DFT results

Within r2SCAN, HfO2:Sr (Pca2₁, 3.12% cation-site substitution, 1.56% of O sites vacant for charge balance) (0% biaxial strain relative to the polar phase's (001) plane, lowest-energy orientation for this phase, one Hf31SrO63 SQS cell) (remark: not checked against measurements) is found to have a smallest of the three pseudocubic lattice parameters of 5.035 Å, an intermediate pseudocubic lattice parameter of 5.083 Å and a largest pseudocubic lattice parameter of 5.259 Å.